According to DFT-r2SCAN, Cd5TeSe4 [P3m1] (temperature: 300, doping: 20) has a (S²σ)_max for electron doping (CRTA, τ = 10 fs, T = 300 K) of 1.2 μW/(cm K²), a best-axis power factor S²σ at optimal electron doping at room temperature for a relaxation time of 10 fs of 1.2 μW/(cm K²), an n-type power factor anisotropy at room temperature (best-axis peak over worst-axis value at the same doping) of 1.1, a hole conductivity effective mass m*_c (p = 10²⁰ cm⁻³, T = 300 K) of 0.88 m_0, a p-type Fermi surface complexity factor N_v*K* at 10²⁰ cm⁻³ and 300 K of 0.7 and a maximum p-type power factor at room temperature (τ = 10 fs) of 3.2 μW/(cm K²).